Compound  Symmetry  System  Method  Remark  Result
monoclinic hafnium(IV) oxide  P21/c, no. 14  defect pair of a La-on-Hf substitution and a Nb-on-Hf substitution, charge +1, spin 1/2, about C1 symmetry, nucleus: Hf with 7 O at 2.03 to 2.28 Å, 2.21 Å from the atom with the most spin  HSE06  the isotropic part lacks core polarization  A_iso(¹⁷⁷Hf) 2.20 MHz; ¹⁷⁷Hf anisotropic hyperfine parameter b (A∥ = a + 2b) 2.81 MHz
H interstitial in amorphous In-Zn-O (In:Zn = 5:1)  -  averaged over samples, Fermi level at E_C, chemical potential from ½H2  DD-PBE0  a learned potential made the glass; the activation energy is too high, to judge by measurements; some of HISS's saddles weren't converged  formation energy of the most stable site plus percolation barrier for migration, charge +1 -0.10 eV
one adsorbed Cl atom on an Pt(100) substrate  -  -  r²SCAN+rVV10  -  d_TS(ad–Pt), shortest, lowest-barrier hop 2.37 angstrom; saddle-point height over the outermost atom of the clean surface, lowest-energy hopping path 1.67 angstrom; Bader charge in the transition state (TS) of the easiest hop -0.33 e; magnitude of the adatom's Hirshfeld spin moment at the transition state of the lowest-barrier hop 0.00 Bohr magnetons
bare anatase TiO2(001)  -  etch step *TiCl3 + HCl(g) → *TiCl3-Cl + H (on 1 Cl) (HCl splitting its H-Cl bond; once the site has reacted with 3 HCl), 1.28 nm² cell  RPBE//r²SCAN+rVV10  not checked against measurements; a barrierless path may exist; a higher saddle may lie on the way; the saddle covers only a later part of the step; the surface is metastable, as it has a lower form  activation energy from the adsorbed state -0.03 eV; E_TS relative to the separated reactants 0.12 eV; overall barrier (largest rise from any state to a later one) 0.15 eV
a Ga vacancy near the interface of Al2SiO5 on GaN(0001)  -  0.8 Å into the GaN from interface 1, the Ga face, (0001), of GaN against Al2SiO5, at a site bonded to 3 N + 1 O  HISS  one site in one model; the defect moves or rebonds away from this site; includes a wider rearrangement of the stack; not converged with the cell's size; the same calculation in HSE06 missed its lab check  energy of the +4/+3 transition level relative to the valence-band edge of GaN 0.60 eV; energy of the +3/+1 transition level relative to the valence-band edge of GaN 1.69 eV
Si0.5Ge0.5(100)-(2×1), with one Cl on each dimer atom  -  etch step (*Si)SiCl3 → *SiCl + SiCl2(g) (SiCl2 leaving; once the site has reacted with 2 HCl), at the Si that starts bonded to Cl at 2.04, Cl at 2.04, Cl at 2.04 and Si at 2.38 Å, whose 2.04 Å bond breaks, whose 2.38 Å bond breaks, 1.22 nm² cell  RPBE//r²SCAN+rVV10  r2SCAN+rVV10 missed its lab check on desorption; includes the strain of a crowded layer; may include the relief of strain in an etched pit; one random arrangement of the alloy  ΔE for the reaction giving separated products 0.05 eV; desorption energy E_des of the volatile product -0.41 eV
indium substituting for aluminum near the interface of amorphous Al2O3 on amorphous InGaZn4O7  -  distance to interface 2 = 0.3 Å, in a-Al2O3, O coordination number 4  HSE06  one site in one model; shallow levels aren't counted  most stable charge state over the full E_F range of the a-InGaZn4O7 bandgap 0.00 e
cubic yttrium sesquioxide  Ia-3, no. 206  Sn-on-Y substitution, charge -2, spin 1/2, on the Y site with 6 O at a mean 2.28 Å, about C3 symmetry, nucleus: O with 3 Y at 2.18 to 2.29 Å and 1 Sn at 2.39 Å, 2.39 Å from the atom with the most spin, mean of 3 alike  HSE06  this charge is never the stable one  ¹⁷O hyperfine coupling (A_xx + A_yy + A_zz)/3 0.11 MHz; ¹⁷O anisotropic hfi parameter (A∥ − a)/2 -3.52 MHz; oxygen-17 quadrupole coupling constant (QCC) -1.64 MHz; η_Q 0.45; spin-up minus spin-down electron count in the atom's Voronoi cell 0.031 electrons; PAW-sphere p spin population of the atom 0.012 electrons
niobium(III) nitride  P-6m2, no. 187  one Cl atom captured by the N monovacancy, Cl with 6 Nb and 8 N neighbors, incl. vacancy formation, μ_Cl from HCl with H2 released, μ_N from pure N  RPBE on rescaled r²SCAN geometries  not checked against measurements  dissolution energy neglecting zero-point vibrations 5.17 eV; energy of dissolution (r2SCAN ZPVE included) 5.20 eV
interstitial O in a non-crystalline In-Ga-Zn mixed oxide (In:Ga:Zn = 5:1:6 by moles of metal)  -  -  HSE06  a learned potential made the glass; not checked against measurements; it may sooner change its charge at some sites; a lower hop is often missed  standard deviation over sites of the lowest single-hop barrier (charge -2, the spare oxide ion moves on) 0.34 eV
vanadium(IV) carbide  Fm-3m, no. 225  under uniaxial tension along [100], all other stress components relaxed  PBEsol  not checked against measurements; in r2SCAN an instability sets in before the peak  nominal tensile strain at the stress maximum 17.5 %
amorphous Ga-Zn mixed oxide with a molar Ga-to-Zn ratio of 1:2  -  O atom (bonded to 1 Ga and 3 Zn; 2.26 Å from the defect) at an O vacancy (charge +2; the missing O was bonded to 1 Ga and 2 Zn; nearest metals Zn at 1.7 Å, Ga at 2.6 Å, Zn at 3.1 Å, Zn at 3.2 Å and Ga at 3.3 Å)  r2SCAN  such values missed their lab check; a learned potential made the glass; the sign means little, as η is near 1  nuclear quadrupole coupling constant C_Q of ¹⁷O -1.21 MHz; asymmetry parameter η of the electric field gradient tensor 0.93
SiO2-covered Si(111)  -  interstitial H (charge -1; 2.4 Å into the amorphous SiO2 from the interface; nearest its centre are H at 0.0 Å, H at 0.7 Å and O at 2.4 Å) in a stack  PBEsol on HSE06 geometries  atoms' shifts narrowly missed their lab check; one small model of the interface; a bond of the stack has broken  initial-state O 1s BE shift due to the defect for the atom with the higher of 2 distinct values 3.1 Å from its center -0.18 eV; initial-state O 1s XPS shift produced by the defect at a single atomic site 3.2 Å from its center -0.30 eV; defect-induced ΔE_B(Si 2p) (initial state, averaged over 2 atoms 3.2 Å from the defect center) -0.21 eV; initial-state ΔBE(Si 2p) due to the defect (single atom, lower ΔBE of 2 site types 3.4 Å from defect center) -1.06 eV; initial-state Si 2p BE shift due to the defect for the atom with the higher of 2 distinct values 3.4 Å from its center -0.27 eV; defect-induced ΔE_B(O 1s) (initial state, averaged over 2 atoms 3.6 Å from the defect center) -0.21 eV
MoO2Cl2(ads) → MoOCl2(ads) + O(ads) on Mo3Si(110) (Si termination, Si precoverage 8.9 nm⁻²)  -  surface cell area 1.35 nm²  optB88-vdW//rev-vdW-DF2  the same calculation in rev-vdW-DF2 missed its lab check on clean surfaces' barriers; an adsorbed state may be short-lived  intrinsic activation energy of the surface step, from the adsorbed reactant 0.41 eV
amorphous In-Ga-Zn oxide (In:Ga:Zn = 1:1:4)  -  In atom (with a share of the trapped electrons; neighbours O at 2.10, 2.17, 2.25 and 2.38 Å; nearest metal In at 2.81 Å; 2.42 Å from the defect) at an O vacancy holding one H (charge -1; as H on metal; the missing O was bonded to 1 In, 1 Ga and 2 Zn; nearest metals Ga at 1.9 Å, Zn at 2.1 Å, In at 2.4 Å, Zn at 2.6 Å and In at 3.3 Å)  LAK on r²SCAN geometries  such values missed their lab check, which had only other elements; a learned potential made the glass; it may ionize in a larger cell; metals trap two of the electrons, and in HSE06 such forms are almost never as stable as charge +1; the sign means little, as η is near 1  QCC C_Q for In-115 -320 MHz; asymmetry parameter η of the electric field gradient tensor 1
CH3OH(ads) → CH3O(ads) + H(ads) on Mo(110) at an O precoverage of 8.0 nm⁻²  -  surface cell area 1.12 nm²  harmonic transition-state theory on rev-vdW-DF2  this method missed its lab check on clean surfaces' barriers  log₁₀ of the forward rate constant k_f (s⁻¹) at 200 °C 8.4; log₁₀ of the forward rate constant k_f (s⁻¹) at 300 °C 9.2; log₁₀ of the forward rate constant k_f (s⁻¹) at 400 °C 9.8; log10 of the reverse reaction rate per site in s⁻¹ at unit coverages and 300 °C -2.3
bixbyite In2O3  Ia-3  Mg on In's site next to a vacancy of In, on the In site with 6 O neighbours at a mean 2.18 Å and the In site with 6 O neighbours at a mean 2.19 Å, net spin 2 μB at charge 0 and 1 μB at charge -1  DD-r²SCAN  the host also self-traps holes; such values missed their lab check  vertical luminescence energy for valence-band hole capture, initial defect charge -1 0.63 eV
hafnium(IV) silicate  I41/amd, no. 141  defect pair of a P-on-Si substitution and a P-on-Si substitution, charge +1, spin 1/2, about C1 symmetry, nucleus: O with 1 P at 1.60 Å and 2 Hf at 2.23 to 2.29 Å, 1.6 Å from the atom with the most spin  HSE06  this charge is never the stable one  ¹⁷O principal hyperfine coupling constant (smallest in magnitude) -15.9 MHz; ¹⁷O HFC principal value A_ii (second largest in magnitude) -16.2 MHz; ¹⁷O A-tensor eigenvalue of largest magnitude -29.8 MHz; core contribution to the ¹⁷O Fermi contact term 2.88 MHz
MgZnSe2  P-4m2  Re on Mg's site, an ordered alloy  DD-RSH-CAM  -  300 K emission peak width (FWHM) for capture of a VBM hole by the 0 charge state 0.38 eV
α-cristobalite SiO2(101) surface with 4.9 single silanol groups per nm²  -  band of the symmetric C-H stretch of CH3 bonded to N (5 modes per cell) at the reacting site after the step Hf-O-H* + Zr(NMe2)4 → Hf-O-Zr(NMe2)3* + HNMe2 (earlier: HfCl4 binds at O-H and loses Cl as HCl, then H2O replaces the grafted group's Cl with OH, releasing HCl (three times)), cell area 1.6 nm²  r²SCAN+rVV10  such values missed their lab check in r2SCAN+rVV10; the product may have lower forms  lowest harmonic normal-mode frequency within the band 2925 1/cm; ν̃_harm of the band's highest-wavenumber component 2941 1/cm
Al3Sc  Pm-3m  L12 structure, in uniaxial strain normal to (100), lateral lattice held  r2SCAN  -  spacing of the Al-Al neighbours stretched most by the load at 0% strain in tension 2.887 angstrom; spacing of the Al-Al neighbours stretched most by the load at 1.2% strain in tension 2.904 angstrom; spacing of the Al-Al neighbours stretched most by the load at 3% strain in tension 2.931 angstrom; spacing of the Al-Al neighbours stretched most by the load at 6% strain in tension 2.975 angstrom; spacing of the Al-Al neighbours stretched most by the load at 9% strain in tension 3.020 angstrom; spacing of the Al-Al neighbours stretched most by the load at 12% strain in tension 3.065 angstrom
decomposition of surface-bound Rh(CH2CHCH2)3 to surface-bound Rh(CH2CHCH2)2(CH2CHCH) and H on Rh(211) with 7.3 coadsorbed CO per nm²  -  surface cell area 1.78 nm²  harmonic transition-state theory on r²SCAN+rVV10//rev-vdW-DF2  the same calculation in rev-vdW-DF2 missed its lab check on clean surfaces' barriers; the barrier may be too high, as the path starts above the reactants' lowest state; any barrier to entering the layer is left out; the slab's lower magnetic state isn't used; may be too fast, as any rise to the separated fragments isn't counted  common logarithm of the reaction probability per surface collision from the gas phase at 300 °C, layer blocking not included 0.0
beta-Ga2O3  C2/m  Nb on Ga's site, octahedral Ga site, charge +1, 1 unpaired electron, no free-carrier scattering, 1e20 defects/cm³, averaged over directions  HSE06 (partly with r²SCAN force constants) + T-matrix and Boltzmann transport  the same calculation in r2SCAN missed its lab check on dopants that give free carriers; the defect's scattering is probably a little low; leaves out scattering by the defect's spin or reorientation; probably a little high, from the phonon mesh  drop in κ_lat at T = 300 K 7.1 %; thermal resistivity increment ΔW (300 K) 4.7 m K/kW
Ru  P63/mmc  Cl-Cl pair (Cl off-centre on a vacant Ru site), 96-site supercell, 2.75 Å apart, on lattice sites 2.65 Å apart, sharing no host neighbours, each Cl beside 4 Ru  r2SCAN  this method missed its lab check on indium's pairs in Cu and Ag; may include binding to the vacancy beside Cl  binding energy (positive for attraction) 1.112 eV